Crystal  System  Method  Remark  Result
a-In-Ga-O (cation ratio In:Ga = 2:1)  Ga atom (neighbours O at 1.85, 1.90 and 1.98 Å; H at 1.57 Å; nearest metal Ga at 3.10 Å; 1.57 Å from the defect) at interstitial H (charge -1; as H on metal; nearest metals Ga at 1.6 Å, In at 2.5 Å, In at 2.8 Å, In at 3.0 Å and Ga at 3.2 Å)  r²SCAN  such values missed their lab check; a learned potential made the glass; usually not the lowest form at this charge; the sign means little, as η is near 1  quadrupole coupling C_Q of ⁷¹Ga -21.7 MHz; field-gradient asymmetry η 0.99
a-Ga-Zn-O (cation ratio Ga:Zn = 1:1)  Ga atom (bonded to 5 O; to 4 O without the defect; 3.89 Å from the defect) at an O vacancy holding two H (charge +2; as one H on metal and a hydroxyl; the missing O was bonded to 2 Ga and 1 Zn; nearest metals Ga at 1.9 Å, Ga at 1.9 Å, Ga at 3.5 Å, Zn at 3.8 Å and Ga at 3.8 Å)  r²SCAN  such values missed their lab check; a learned potential made the glass; includes a lasting rearrangement of the glass  quadrupole coupling C_Q of ⁷¹Ga 25.5 MHz; field-gradient asymmetry η 0.59
amorphous In-Ga-Zn oxide (In:Ga:Zn = 3:2:1)  Ga atom (neighbours O at 1.82, 1.87 and 1.90 Å; H at 1.65 Å; nearest metal In at 3.23 Å; 1.65 Å from the defect) at an O vacancy holding two H (charge +2; as one H on metal and a hydroxyl; the missing O was bonded to 2 In, 1 Ga and 1 Zn; nearest metals Zn at 1.8 Å, Ga at 1.9 Å, In at 2.8 Å, In at 2.8 Å and In at 3.2 Å)  r²SCAN  such values missed their lab check; a learned potential made the glass  quadrupole coupling C_Q of ⁷¹Ga -16.5 MHz; field-gradient asymmetry η 0.26
a-In-Ga-O (cation ratio In:Ga = 1:2)  Ga atom (neighbours O at 1.85, 1.87, 1.87 and 1.90 Å; nearest metal Ga at 3.09 Å; 2.34 Å from the defect) at an O vacancy (charge +2; the missing O was bonded to 1 In and 2 Ga; nearest metals Ga at 2.0 Å, Ga at 2.3 Å, In at 2.5 Å, Ga at 2.9 Å and Ga at 3.1 Å)  HSE06 on r²SCAN geometries  such values missed their lab check; a learned potential made the glass  quadrupole coupling C_Q of ⁷¹Ga 35.1 MHz; field-gradient asymmetry η 0.12
amorphous Ga2O3 (a-Ga2O3)  Ga atom (bonded to 5 O; 3.75 Å from the defect) at an O vacancy (charge +2; the missing O was bonded to 3 Ga; nearest metals Ga at 2.0 Å, Ga at 2.2 Å, Ga at 2.6 Å, Ga at 3.1 Å and Ga at 3.4 Å)  LAK on r²SCAN geometries  such values missed their lab check; a learned potential made the glass  quadrupole coupling C_Q of ⁷¹Ga -19.9 MHz
amorphous In-Ga-Zn oxide (In:Ga:Zn = 1:2:1)  Ga atom (bonded to 6 O at 1.92 to 2.16 Å), defect-free, quenched sample 8  r²SCAN with semicore states  such values missed their lab check; a learned potential made the glass  quadrupole coupling C_Q of ⁷¹Ga -8.8 MHz
a-InGaZnO (In:Ga:Zn = 5:1:6)  Ga atom (bonded to 5 O; 3.69 Å from the defect) at an O vacancy (charge 0; the missing O was bonded to 2 In and 2 Zn; nearest metals In at 1.8 Å, In at 1.9 Å, Zn at 2.0 Å, Zn at 2.6 Å and Ga at 3.7 Å)  r²SCAN  such values missed their lab check; a learned potential made the glass  quadrupole coupling C_Q of ⁷¹Ga -10.6 MHz; field-gradient asymmetry η 0.52
a-Ga-Zn-O (cation ratio Ga:Zn = 1:2)  Ga atom (bonded to 6 O; 3.75 Å from the defect) at an O vacancy holding two H (charge +2; as one H on metal and a hydroxyl; the missing O was bonded to 2 Ga and 1 Zn; nearest metals Ga at 1.9 Å, Ga at 1.9 Å, Ga at 2.9 Å, Zn at 3.0 Å and Zn at 3.3 Å)  HSE06 on r²SCAN geometries  such values missed their lab check; a learned potential made the glass  quadrupole coupling C_Q of ⁷¹Ga -28.1 MHz
a-InGaZnO (In:Ga:Zn = 3:1:2)  Ga atom (bonded to 4 O; 3.42 Å from the defect) at an O vacancy holding one H (charge +1; as H on metal; the missing O was bonded to 1 In and 2 Zn; nearest metals Zn at 1.9 Å, Zn at 2.0 Å, In at 2.1 Å, In at 3.3 Å and Ga at 3.4 Å)  r²SCAN  such values missed their lab check; a learned potential made the glass  quadrupole coupling C_Q of ⁷¹Ga 21.3 MHz; field-gradient asymmetry η 0.26
a-Ga-Zn-O (cation ratio Ga:Zn = 2:1)  Ga atom (bonded to 4 O; 3.87 Å from the defect) at an O vacancy holding one H (charge -1; as H on metal; the missing O was bonded to 3 Ga; nearest metals Ga at 1.7 Å, Ga at 1.8 Å, Ga at 2.2 Å, Zn at 2.9 Å and Ga at 3.1 Å)  HSE06 on r²SCAN geometries  such values missed their lab check; a learned potential made the glass; metals trap two of the electrons  quadrupole coupling C_Q of ⁷¹Ga 22.1 MHz
a-In-Ga-O (cation ratio In:Ga = 3:1)  Ga atom (bonded to 5 O; 2.67 Å from the defect) at interstitial H (charge -1; as a hydroxyl; nearest metals In at 2.5 Å, Ga at 2.7 Å, In at 2.8 Å, In at 2.8 Å and In at 3.1 Å)  r²SCAN  such values missed their lab check; a learned potential made the glass; metals trap two of the electrons, and in HSE06 such forms are almost never as stable as charge +1  quadrupole coupling C_Q of ⁷¹Ga 22.6 MHz; field-gradient asymmetry η 0.50
a-InGaZnO (In:Ga:Zn = 1:1:4)  Ga atom (bonded to 4 O; 3.60 Å from the defect) at an O vacancy holding one H (charge +1; as H on metal; the missing O was bonded to 2 In and 2 Zn; nearest metals In at 1.9 Å, Zn at 2.0 Å, Zn at 2.2 Å, In at 3.0 Å and Ga at 3.0 Å)  r²SCAN  such values missed their lab check; a learned potential made the glass  quadrupole coupling C_Q of ⁷¹Ga -26.8 MHz; field-gradient asymmetry η 0.54
low-density amorphous structure of InGaZnO4 at 5.24 grams per cubic centimetre  Ga atom (bonded to 4 O; 3.31 Å from the defect) at interstitial H (charge +1; as a hydroxyl; nearest metals Zn at 2.5 Å, Zn at 2.6 Å, Ga at 3.3 Å, Zn at 3.4 Å and In at 3.4 Å)  HSE06 on r²SCAN geometries  such values missed their lab check; a learned potential made the glass; includes a lasting rearrangement of the glass  quadrupole coupling C_Q of ⁷¹Ga 11.9 MHz
a-Ga-Zn-O (cation ratio Ga:Zn = 5:1)  Ga atom (bonded to 4 O; 3.60 Å from the defect) at an O vacancy holding two H (charge +2; as one H on metal and a hydroxyl; the missing O was bonded to 3 Ga; nearest metals Ga at 1.9 Å, Ga at 2.0 Å, Ga at 2.1 Å, Zn at 3.0 Å and Ga at 3.1 Å)  HSE06 on r²SCAN geometries  such values missed their lab check; a learned potential made the glass  quadrupole coupling C_Q of ⁷¹Ga 15.2 MHz
a-InGaZnO (In:Ga:Zn = 2:1:1)  Ga atom (bonded to 4 O; 2.97 Å from the defect) at an O vacancy holding one H (charge +1; as H on metal; the missing O was bonded to 3 In and 1 Zn; nearest metals In at 2.0 Å, Zn at 2.0 Å, In at 2.3 Å, In at 2.4 Å and Ga at 3.2 Å)  LAK on r²SCAN geometries  such values missed their lab check; a learned potential made the glass; the sign means little, as η is near 1  quadrupole coupling C_Q of ⁷¹Ga -14.9 MHz
a-InGaZnO (In:Ga:Zn = 2:3:1)  Ga atom (bonded to 4 O; to 5 O without the defect; 2.43 Å from the defect) at an O vacancy holding one H (charge +1; as H on metal; the missing O was bonded to 2 In and 2 Ga; nearest metals In at 2.1 Å, Ga at 2.2 Å, Ga at 2.4 Å, In at 2.5 Å and Zn at 2.9 Å)  r²SCAN  such values missed their lab check; a learned potential made the glass  quadrupole coupling C_Q of ⁷¹Ga 23.8 MHz; field-gradient asymmetry η 0.36